r²SCAN predicts that Ge substituting for Sb (next to 2 Al and 2 In) in InAl3AsSb3 (space group Pm) (1 in 12) has an a of 7.456 Å, a unit-cell parameter b of 4.304 Å, a c lattice constant of 7.558 Å, an average distance from the dopant site to its 4 nearest neighbors of 2.527 Å and a lattice volume change on a per-atom basis of -1.430 %.